r2SCAN+D3(BJ) predicts that In₂Ga₂SSe₃ [P3m1] (remark: doubtful: it includes the strain energy of another functional's geometry) has a formation energy of -0.67 eV/atom.

PET-OMAD-S (machine-learned potential) gives Hf₃S₂Se₂Te₂ [C2/m] (remark: doubtful: it includes the strain energy of another functional's geometry) a formation energy of -1.24 eV/atom.

DFT-r2SCAN gives baddeleyite (ZrO₂) a formation energy of -3.75 eV/atom. Experiment gives it a formation enthalpy of -1100.6 kJ/mol (monoclinic, 298 K).

DFT-PBE predicts that a two-dimensional (2D) nanosheet of BiSbSeTe₂ has a formation energy of -0.24 eV/atom.

rSCAN predicts that TaNbMoP₃ [Amm2] (remark: doubtful: it includes the strain energy of another functional's geometry) has a formation energy of -0.96 eV/atom.

DFT-PBEsol gives Pb2Si2GeC3 [Fmm2] a formation energy of 0.75 eV/atom.

DFT-PBEsol predicts that La3In4Cl [I4/mcm] has a formation energy of -0.92 eV/atom.

optB88-vdW predicts that a two-dimensional (2D) nanosheet of InGaSe₂ [R3m] (1-layer-thick film) (remark: doubtful: it includes the strain energy of another functional's geometry) has a formation energy of -0.49 eV/atom.

revPBE gives AgCuIn₄ [I422] (remark: doubtful: it includes the strain energy of another functional's geometry) a formation energy of 0.08 eV/atom.

DFT-PBEsol gives Co₃Pd [Imm2] a formation energy of 0.08 eV/atom.

DFT-PBEsol gives TaWO₄ [Cmmm] (remark: doubtful: it includes the strain energy of another functional's geometry) a formation energy of -2.33 eV/atom.

DFT-PBE gives AlIn₂GaPAs₃ [Pm] a formation energy of -0.34 eV/atom.

TPSS predicts that MoWIr₂O₈ [P1̄] (remark: doubtful: it includes the strain energy of another functional's geometry) has a formation energy of -1.29 eV/atom.

DFT-PBE predicts that SnGeSeTe [Pm] (remark: doubtful: it includes the strain energy of another functional's geometry) has a formation energy of -0.22 eV/atom.

SevenNet-l3i5 (machine-learned potential) predicts that Ba₃PbS₂O₁₀ [Cm] has a formation energy of -2.13 eV/atom.

SevenNet-l3i5+D3(BJ) (machine-learned potential) predicts that hexagonal YH3O3 [P63/m] has a formation energy of -2.00 eV/atom. In the lab, it shows a formation enthalpy of -337.6 kcal/mol, or -2.091 eV/atom (298 K).